Computed values

According to harmonic transition-state theory on r²SCAN+rVV10//rev-vdW-DF2, HCOOH* → HCOO* + H* on Ru(0001) with 1.3 2,4-dimethylpentadienyl ligands per nm² preadsorbed (1.59 nm² cell, dmpd: 2,4-dimethylpentadienyl) (remark: the same calculation in rev-vdW-DF2 missed its lab check on clean surfaces' barriers; any barrier to entering the layer is left out) has a base-10 logarithm of the reaction probability per incident gas molecule at 300 °C, if not blocked by the layer of 0.0.